First-principles data

Q: What does PBEsol give for MgS in P6<sub>3</sub>mc (+3% biaxial strain in the (0001) plane, other dimensions held)?
A: The hole mass (harmonic mean over directions) is 0.673 m_e, the energy relative to the unstrained cell is 16.14 meV/atom and the mean in-plane stress, positive in tension is 3.620 GPa.

Q: What does r²SCAN give for A15 V<sub>3</sub>Ga in Pm-3n (spins ferromagnetic)?
A: The density of states within about 0.2 eV of the Fermi level is 1.117 states/eV per atom, the spin polarisation near the Fermi level is -46.68 % and the largest spin moment on one atom is 0.539 μB.

Q: What does PBE give for Ni<sub>2</sub>TlSb in Cmc2<sub>1</sub>?
A: The largest spin moment on one atom is 0.000 μB.

Task: estimate the PBEsol result for rock-salt YSe (+2.4% biaxial strain in the (001) plane, other dimensions held).
Answer: density of states within about 0.2 eV of the Fermi level 0.517 states/eV per atom, mean Fermi velocity 8.025 10⁵ m/s, energy relative to the unstrained cell 17.51 meV/atom and mean in-plane stress, positive in tension 4.833 GPa